DFT results

1. C10H8N2 (space group P21/c): r²SCAN+D3(BJ) heat of formation 0.1 eV per atom